wurtzite MgO [P63mc] was studied in PBEsol, where its elastic constant C$_{13}$ equals 100.1 GPa, its elastic constant C$_{33}$ equals 105.4 GPa, its elastic constant C$_{44}$ equals 61.56 GPa, its Poisson's ratio (Hill) equals 0.339, its speed of sound (longitudinal, polycrystalline) equals 7.722 km/s and its v$_{t}$ (polycrystal) equals 3.811 km/s. Experiment gives MgO (cubic, Fm-3m) a Poisson's ratio of 0.18. Experiment gives MgO (periclase, Fm-3m) a longitudinal speed of sound of 9.68 km/s. Experiment gives MgO (rock salt, Fm-3m) a transverse speed of sound of 6.039 km/s (293 K, Hill average of single-crystal constants, resonance). Within PBE, ordered Sc$_{0.5}$In$_{0.5}$N [R$\bar{3}$m] is found to have an elastic constant C$_{13}$ of 88.09 GPa, an elastic constant C$_{33}$ of 338.1 GPa, an elastic constant C$_{44}$ of 76.02 GPa, a Poisson's ratio (Hill) of 0.264, a speed of sound (longitudinal, polycrystalline) of 7.030 km/s and a v$_{t}$ (polycrystal) of 3.980 km/s. Within LDA, AlB2-type scandium diboride [P6/mmm] is found to have an elastic constant C$_{13}$ of 84.00 GPa, an elastic constant C$_{33}$ of 401.3 GPa, an elastic constant C$_{44}$ of 205.9 GPa, a Poisson's ratio (Hill) of 0.125, a speed of sound (longitudinal, polycrystalline) of 11.34 km/s and a v$_{t}$ (polycrystal) of 7.426 km/s. the Co-Al compound CoAl$_{3}$ [P4/mmm] was studied in PBEsol, where its elastic constant C$_{13}$ equals 65.16 GPa, its elastic constant C$_{33}$ equals 164.2 GPa, its elastic constant C$_{44}$ equals 11.00 GPa and its Poisson's ratio (Hill) equals 0.357. B$_{2}$NP [P$\bar{4}$m2] was studied in optB88-vdW, where its elastic constant C$_{13}$ equals 103.2 GPa, its elastic constant C$_{33}$ equals 478.8 GPa, its elastic constant C$_{44}$ equals 236.7 GPa, its Poisson's ratio (Hill) equals 0.134, its calculated Vickers hardness (empirical relation) equals 31.41 GPa and its speed of sound (longitudinal, polycrystalline) equals 12.62 km/s. SrMgSi [P-6m2] was studied in r²SCAN, where its elastic constant C$_{13}$ equals 14.46 GPa, its elastic constant C$_{33}$ equals 58.09 GPa, its elastic constant C$_{44}$ equals 19.51 GPa, its Poisson's ratio (Hill) equals 0.235, its speed of sound (longitudinal, polycrystalline) equals 5.172 km/s and its v$_{t}$ (polycrystal) equals 3.044 km/s. Within PBEsol, TiRhNiAl [P4mm] is found to have an elastic constant C$_{13}$ of 175.3 GPa, an elastic constant C$_{33}$ of 237.5 GPa, an elastic constant C$_{44}$ of 88.57 GPa, a direction-averaged ω$_{p}$ of 4.303 eV, an intraband plasma frequency ω$_{p}$ (E ∥ ab) of 3.676 eV and an intraband plasma energy for polarisation parallel to the c axis of 5.340 eV. Within PBE, MgZn$_{2}$SSe$_{2}$ [I$\bar{4}$m2] is found to have an elastic constant C$_{13}$ of 46.14 GPa, an elastic constant C$_{33}$ of 78.61 GPa, an elastic constant C$_{44}$ of 29.77 GPa, a Poisson's ratio (Hill) of 0.318, a speed of sound (longitudinal, polycrystalline) of 4.629 km/s and a v$_{t}$ (polycrystal) of 2.392 km/s. Within PBEsol, Cd2ZnTe3 [I-4m2] is found to have an elastic constant C$_{13}$ of 37.44 GPa, an elastic constant C$_{33}$ of 58.24 GPa, an elastic constant C$_{44}$ of 22.74 GPa, a Poisson's ratio (Hill) of 0.332, a speed of sound (longitudinal, polycrystalline) of 3.382 km/s and a v$_{t}$ (polycrystal) of 1.695 km/s. HfZrCO [P4/mmm] was studied in r²SCAN, where its elastic constant C$_{13}$ equals 92.46 GPa, its elastic constant C$_{33}$ equals 559.7 GPa, its elastic constant C$_{44}$ equals 107.4 GPa, its Poisson's ratio (Hill) equals 0.262, its speed of sound (longitudinal, polycrystalline) equals 6.444 km/s and its v$_{t}$ (polycrystal) equals 3.662 km/s. Within PBE, CdZn$_{2}$SSe$_{2}$ [I$\bar{4}$m2] is found to have an elastic constant C$_{13}$ of 46.87 GPa, an elastic constant C$_{33}$ of 77.87 GPa, an elastic constant C$_{44}$ of 30.77 GPa, a Poisson's ratio (Hill) of 0.319, a speed of sound (longitudinal, polycrystalline) of 4.197 km/s and a v$_{t}$ (polycrystal) of 2.164 km/s. Within PBEsol, HfNbC$_{2}$ (hafnium niobium carbide) [P$\bar{3}$m1] is found to have an elastic constant C$_{13}$ of 112.7 GPa, an elastic constant C$_{33}$ of 651.9 GPa, an elastic constant C$_{44}$ of 112.9 GPa, a direction-averaged ω$_{p}$ of 4.637 eV, an intraband plasma frequency ω$_{p}$ (E ∥ ab) of 4.854 eV and an intraband plasma energy for polarisation parallel to the c axis of 4.170 eV. Within PBEsol, LiGaSe2 [I-42d] is found to have an elastic constant C$_{13}$ of 34.24 GPa, an elastic constant C$_{33}$ of 53.07 GPa, an elastic constant C$_{44}$ of 26.30 GPa, a Poisson's ratio (Hill) of 0.309, a speed of sound (longitudinal, polycrystalline) of 3.815 km/s and a v$_{t}$ (polycrystal) of 2.007 km/s. Within PBEsol, CsYTe$_{2}$ (cesium yttrium telluride) [R$\bar{3}$m] is found to have an elastic constant C$_{13}$ of 19.73 GPa, an elastic constant C$_{33}$ of 56.96 GPa, an elastic constant C$_{44}$ of 20.68 GPa, a Poisson's ratio (Hill) of 0.256, a speed of sound (longitudinal, polycrystalline) of 3.169 km/s and a v$_{t}$ (polycrystal) of 1.816 km/s. Within PBEsol, AlBAs$_{2}$ [P$\bar{4}$m2] (-1% biaxial strain in the (001) plane) is found to have an elastic constant C$_{13}$ of 64.65 GPa, an elastic constant C$_{33}$ of 199.7 GPa, an elastic constant C$_{44}$ of 73.53 GPa, a strain energy of 2.029 meV per atom, a ⟨σ$_{∥}$⟩ (tension positive) of -1.798 GPa and a Poisson's ratio (Hill) of 0.243. Within r²SCAN, TaWC [P3m1] is found to have an elastic constant C$_{13}$ of 194.5 GPa, an elastic constant C$_{33}$ of 554.1 GPa, an elastic constant C$_{44}$ of 161.5 GPa, a direction-averaged ω$_{p}$ of 5.827 eV, an intraband plasma frequency ω$_{p}$ (E ∥ ab) of 5.608 eV and an intraband plasma energy for polarisation parallel to the c axis of 6.241 eV.